Cu2BS3 [Cmc21] was studied in DFT (r2SCAN), where its mean Bader basin volume (Cu) equals 12.5 Å³, its mean Bader basin volume (B) equals 4.1 Å³ and its mean Bader basin volume (S) equals 20.7 Å³.
Within r2SCAN+U, FeTaO4 [Cmmm] is found to have a formation energy of -2.56 eV per atom.
Within DFT (r2SCAN), Cs2NaNbF6 [Fm-3m] is found to have a magnetic moment of 0.00 μB per atom.
VSbTe4 [C2/m] was studied in r2SCAN+rVV10, where its shear modulus equals 13.9 GPa, its Young's modulus equals 36.2 GPa, its Poisson ratio equals 0.31, its density equals 6.31 g/cm³, its hydrostatic bulk modulus equals 27.0 GPa and its universal anisotropy index equals 2.9.
Within DFT (r2SCAN), AcAmB12 [P4/mmm] is found to have a magnetic moment of 0.00 μB per atom.
Within DFT (r2SCAN), Ti7MoN8 [Fm-3m] is found to have a permittivity at 633 nm (ε1) of -13 and a permittivity at 633 nm (ε2) of 5.0.
K4(O2)F6 [P-1] was studied in DFT (r2SCAN), where its nearest neighbours (O–O) equals 1.14 Å, its nearest neighbours (O–F) equals 1.98 Å and its nearest neighbours (K–F) equals 2.57 Å.
Within DFT (r2SCAN), Na3Sc3ZrS8 [R-3m] is found to have a mean Bader basin volume (Na) of 9.2 Å³, a mean Bader basin volume (Sc) of 10.1 Å³, a mean Bader basin volume (Zr) of 12.3 Å³ and a mean Bader basin volume (S) of 31.3 Å³.
Within DFT (r2SCAN), Cs2TiO(P2O7) [Pnma] is found to have an electron density of states mass of 7.8 m_e, an effective density of conduction states at 300 K of 5.5e+20 per cm³, a distance to the next conduction band of 0.00 eV, a hole mass of 7.5 m_e, a hole density of states mass of 17 m_e and an effective density of valence states at 300 K of 1.8e+21 per cm³.
FeNiP [P4/nmm] was studied in DFT (r2SCAN), where its unscreened plasma energy of free electrons equals 1.89 eV, its least unscreened plasma energy over polarisations equals 1.83 eV, its lowest plasmon equals 20.74 eV, its plasmonic quality −ε1/ε2 at 633 nm equals 0.06, its sunlight absorbed by an opaque piece equals 43 % and its daylight through a 10 nm film equals 23 %.
Within hybrid DFT (HSE06), C6H6N6O3 [P21/m] is found to have a theoretical band gap of 3.27 eV.
Within DFT (r2SCAN), RbPtO2 [Cmcm] is found to have a formation energy of -1.05 eV per atom.